r2SCAN meta-GGA predicts that Zr substituting for Ta in TaW7 (P-4m2) (1 in 4) has an electronic DOS in a window of about ±0.4 eV centered on the Fermi energy of 0.514 states/eV per atom.
WC gives a ruthenium substitutional on aluminum in Co2AlSi2 (P-3m1) (1 of 6 replaced) an electronic DOS in a window of about ±0.4 eV centered on the Fermi energy of 0.441 states/eV per atom, a spin polarisation in the vicinity of the Fermi level of -7.76 %, a total magnetic moment per cell of 2.803 Bohr magnetons and a largest local spin magnetic moment μ_spin of 1.214 Bohr magnetons.
MS-B86bl predicts that Mg substituting for Zn (site 1 of 2) in SrZn3 (Pmmn) (4.17% Mg) has an electronic DOS in a window of about ±0.4 eV centered on the Fermi energy of 0.460 states/eV per atom.
r2SCAN-L predicts that a neutral native zirconium interstitial in Zr4GaSnN2 (P-6m2) (supercell size: 32 atoms) has an electronic DOS in a window of about ±0.4 eV centered on the Fermi energy of 0.482 states/eV per atom.
r2SCAN meta-GGA gives a neutral nickel-on-iridium antisite in NbIrNi4 (F-43m) (supercell size: 24 atoms) an electronic DOS in a window of about ±0.4 eV centered on the Fermi energy of 1.008 states/eV per atom.
r2SCAN+rVV10 predicts that C substituting for Si in Ti5Si3 (P63/mcm) (1 in 12) has an electronic DOS in a window of about ±0.4 eV centered on the Fermi energy of 0.643 states/eV per atom.
r2SCAN+SOC gives a neutral tantalum monovacancy in Ta3W (R-3m) (supercell size: 32 atoms) an electronic DOS in a window of about ±0.4 eV centered on the Fermi energy of 1.005 states/eV per atom.
DFT (PBEsol) gives a neutral lanthanum monovacancy in BaLaMn2S5 (P4/mmm) (supercell size: 36 atoms) (remark: not the ground state) an electronic DOS in a window of about ±0.4 eV centered on the Fermi energy of 0.355 states/eV per atom, a spin polarisation in the vicinity of the Fermi level of 11.18 %, a total magnetic moment per cell of 32.68 Bohr magnetons and a largest local spin magnetic moment μ_spin of 3.518 Bohr magnetons.
r2SCAN+rVV10 predicts that AgRh3Pt5 (Fmm2) has an electronic DOS in a window of about ±0.4 eV centered on the Fermi energy of 1.529 states/eV per atom.
TASK gives a neutral strontium-on-zirconium antisite in Sr2ZrAlO6 (Fm-3m) (supercell size: 40 atoms) an electronic DOS in a window of about ±0.4 eV centered on the Fermi energy of 0.636 states/eV per atom.
MS0 gives Sc6PtS2 (P-62m) an electronic DOS in a window of about ±0.4 eV centered on the Fermi energy of 0.961 states/eV per atom.
HISS gives a sulfur substitutional on phosphorus (site 1 of 2) in LiUFe4P4 (Cmmm) (S doping level: 25%) an electronic DOS in a window of about ±0.4 eV centered on the Fermi energy of 0.262 states/eV per atom.
HSE12s predicts that a silicon substitutional on aluminum in Fe2ZnAl (P4/mmm) (1 of 8 replaced) has an electronic DOS in a window of about ±0.4 eV centered on the Fermi energy of 0.265 states/eV per atom, a spin polarisation in the vicinity of the Fermi level of -33.09 %, a total magnetic moment per cell of 45.88 Bohr magnetons and a largest local spin magnetic moment μ_spin of 3.168 Bohr magnetons.
SCAN predicts that Rh3NiAl4 (P4/mmm) has an electronic DOS in a window of about ±0.4 eV centered on the Fermi energy of 0.349 states/eV per atom.
r2SCAN+rVV10 predicts that Cr substituting for Mn in MnFeCo3Ni3 (Pmmm) (1 in 4) has an electronic DOS in a window of about ±0.4 eV centered on the Fermi energy of 0.820 states/eV per atom, a spin polarisation in the vicinity of the Fermi level of -41.07 %, a total magnetic moment per cell of 53.44 Bohr magnetons and a largest local spin magnetic moment μ_spin of 3.532 Bohr magnetons.
DFT (PBEsol) predicts that a hafnium substitutional on tantalum in A15 Ta3Au (1 of 24 replaced) (remark: doubtful: the average over energy may be far from the value at the Fermi level itself, and can even change the other way) has an electronic DOS in a window of about ±0.4 eV centered on the Fermi energy of 1.082 states/eV per atom.
DFT (PBEsol) gives Ru substituting for Fe (site 1 of 3) in Fe5Ga3 (Cmmm) (20% Ru) an electronic DOS in a window of about ±0.4 eV centered on the Fermi energy of 0.826 states/eV per atom, a spin polarisation in the vicinity of the Fermi level of -54.68 %, a total magnetic moment per cell of 9.2 Bohr magnetons and a largest local spin magnetic moment μ_spin of 2.290 Bohr magnetons.
DFT (PBEsol) gives an indium substitutional on germanium in Ni9Ge2As (P4/mmm) (1 of 8 replaced) (remark: doubtful: the average over energy may be far from the value at the Fermi level itself, and can even change the other way) an electronic DOS in a window of about ±0.4 eV centered on the Fermi energy of 0.655 states/eV per atom.
DFT (PBEsol) gives a silicon substitutional on carbon in MgLa2CoC (P4/mmm) (1 of 6 replaced) an electronic DOS in a window of about ±0.4 eV centered on the Fermi energy of 0.719 states/eV per atom.
optB88-vdW gives a neutral La-on-Y antisite in LaYBC2 (I4mm) (25-atom cell) an electronic DOS in a window of about ±0.4 eV centered on the Fermi energy of 0.280 states/eV per atom.
r2SCAN meta-GGA gives V4Ru8Ga3Si (Pmmm) an electronic DOS in a window of about ±0.4 eV centered on the Fermi energy of 0.509 states/eV per atom and a ΔE_mix vs. P42/mmc VRu2Ga and P42/mmc VRu2Si of 2.988 meV atom⁻¹.
DFT (PBEsol) predicts that a gallium substitutional on aluminum (site 1 of 3) in LaScAl4 (Pmma) (1 of 16 replaced) has an electronic DOS in a window of about ±0.4 eV centered on the Fermi energy of 0.567 states/eV per atom.
DFT (PBEsol) gives a cadmium substitutional on aluminum in Ca2Zn3Ga4Al (P-4m2) (1 of 4 replaced) an electronic DOS in a window of about ±0.4 eV centered on the Fermi energy of 0.311 states/eV per atom.
r2SCAN meta-GGA predicts that a neutral germanium monovacancy in Lu5Ge3O (P63/mcm) (supercell size: 36 atoms) has an electronic DOS in a window of about ±0.4 eV centered on the Fermi energy of 0.422 states/eV per atom.